Computed values

At the r2SCAN-D4//ωB97X-D3(BJ) level, the reactant complex of the gas-phase abstraction Ir(acac)(CO)2 + Cl → Ir(CH3C(O)CHC(CH2)O)(CO)2 + HCl (doublet; acac: acetylacetonate) (remark: not checked against measurements) shows an enthalpy change from the free reactants at 298 K of -170.8 kJ/mol.